Simulation summary

formula	symmetry	theory	reflectivity (450 nm) [%]	reflectivity (550 nm) [%]	reflectivity (633 nm) [%]	reflectivity (650 nm) [%]
Sr2GaSnBi	Pmmn	r2SCAN+rVV10	37	45	43	43